compound, space group, case, experiment, theory, computed band gap [eV]
α-GeTe, R3m, -1% uniaxial strain along [1-100], unstrained GeTe (R3m): optical gap = 0.5 eV, HSE06, 0.6
SiO2, P21/c, "+1.5% biaxial strain in the (100) plane, other dimensions held", "unstrained SiO2 (hexagonal, P3121): band gap = 8.9 eV (direct)", LDA, 6.3
Mg5OSe4, I-4m2, -, -, HSE06, 3.6
NaSrAs, F-43m, on the lattice of NaSrP, -, HSE06, 2.2
In3ScO6, #148, on the lattice of Y3ScO6, -, evGW0@r2SCAN, 2.6
AlBP2, #31, -, -, AM05, 0.4
Be2Ge2PBi2As, #1, -, -, r2SCAN, 0.2
Nb2Pd, #69, +0.5% biaxial strain in the (100) plane, -, r2SCAN, 0.0